Simulation summary

crystal  space group  system  experiment  theory  work function [eV]
Rh₂SrP₂ (001) surface  I4/mmm  -  -  GGA-PBE  1.69
Pt2Si  Pnma  (210) surface  Pt2Si (I4/mmm): work function = 5.6 eV  r²SCAN  5.31
RhAc (210) surface  Pm3̄m  -  -  r2SCAN+rVV10  2.61
Ti₂Ge₂SbS (001) surface  P4/nmm  -  -  r²SCAN  5.23
KAcSbH  P4/nmm  (001) surface  -  r2SCAN+rVV10  2.82
Sn₃Ca (111) surface  Pm3̄m  -  -  GGA-PBE  3.62
Ca6InSbO2  Fm-3m  (211) surface  -  r²SCAN  2.50
Zn₂CsAs₂ (001) surface  I4/mmm  -  -  r2SCAN+rVV10  1.66
LuHfCo2  Fm-3m  (110) surface  -  r²SCAN  4.01
D03 Mg₃La (110) surface  -  -  -  GGA-PBE  3.53
niobium disulfide (0001) surface  P6₃/mmc  -  -  GGA-PBE  6.08
Pt₄LaRb (001) surface  Pmma  -  -  r2SCAN+rVV10  2.69
AgCaAs (001) surface  P4/nmm  -  -  r²SCAN  2.22
NiH  Fm-3m  (311) surface, no spin  -  r²SCAN  4.81
NbPS (011) surface  Immm  -  -  GGA-PBE  5.21
A15 Mo3Si  Pm-3n  (100) surface  -  r²SCAN  4.36
AuAgLa₂ (211) surface  Fm3̄m  -  -  GGA-PBE  2.88
AcPt2Si2  C2/m  (30-1) surface  -  r²SCAN  3.68
Rh₂BaB₂H (001) surface  I4/mmm  -  -  r²SCAN  1.88
Pd₂LaNa (110) surface  Fm3̄m  -  -  r²SCAN  2.82
Pd₃Ca₂Ge (0001) surface  R3̄m  -  -  r²SCAN  2.73
IrCa₂ (331) surface  Fm3̄m  -  -  GGA-PBE  2.84
MgCu2-type Rh₂Ba (111) surface  -  -  -  GGA-PBE  2.13
alpha-molybdenum digermanide (102) surface  -  -  -  r²SCAN  4.47
Sn₄CoCs (001) surface  I4/mcm  no spin  -  GGA-PBE  1.30
NiTbSi₂ (001) surface  Cmcm  no spin  -  r²SCAN  4.13
ScBa₂LiSi₂ (001) surface  P4̄m2  -  -  r2SCAN+rVV10  1.95
B19 MoIr  Pmma  (001) surface  -  GGA-PBE  5.00
V₆O₂N (101̄0) surface  P3̄1m  -  -  r²SCAN  3.78
Ta5Ga3  P63/mcm  (0001) surface  -  r²SCAN  3.79
PtOsSi (001) surface  Pnma  -  -  r²SCAN  4.93
NiCaSi₂ (100) surface  Cmcm  no spin  -  r²SCAN  3.62